Simulation summary

[DFT-PBEsol] trigonal AlBInP3 (P3m1, #156), in the unit cell of InAlBAs3 (remark: without LO-TO splitting): highest zone-center phonon frequency = 635 cm⁻¹
[DFT (r2SCAN)] NiTa7 (P4/mmm), on the lattice of TiTa7 (remark: without LO-TO splitting): highest zone-center phonon frequency = 178 cm⁻¹
[PET-MAD-S 1.6 (machine-learned potential)] orthorhombic GeO4Pb (Pnc2, #30) (remark: without LO-TO splitting): highest zone-center phonon frequency = 722 cm⁻¹
[DFT-PBEsol] monoclinic BeCdSe2 (Cm, #8), at 0.5 GPa (remark: without LO-TO splitting): highest zone-center phonon frequency = 507 cm⁻¹
[hybrid DFT (HSE06)] MgHfIrZn (F-43m) (remark: without LO-TO splitting): highest zone-center phonon frequency = 281 cm⁻¹
[MACE-MPA-0 (machine-learned potential)] orthorhombic Cl2LiO4Sb3 (Amm2, #38), +3% biaxial strain in (100), no Poisson relaxation (remark: without LO-TO splitting): highest zone-center phonon frequency = 548 cm⁻¹
[DFT (r2SCAN)] orthorhombic Ba2CoFeMn2P4 (C222, #21), at 6 GPa (remark: without LO-TO splitting): highest zone-center phonon frequency = 455 cm⁻¹
[rVV10] Au3SF2 (Immm), +0.8% uniaxial strain along [100] (remark: without LO-TO splitting): highest zone-center phonon frequency = 295 cm⁻¹